SiO2 on GaN(1-100), model's 14 Ga atoms bonded to three N and one O in the GaN in a stack by PBEsol on HSE06 geometries (remark: atoms' shifts narrowly missed their lab check; one small model of the interface) → mean initial-state Ga 2p binding energy shift relative to the average in the GaN interior -0.18 eV, minimum initial-state ΔBE(Ga 2p) vs. mean line in the GaN interior -0.41 eV, maximum gallium 2p binding-energy shift neglecting final-state relaxation, relative to the GaN-interior mean 0.00 eV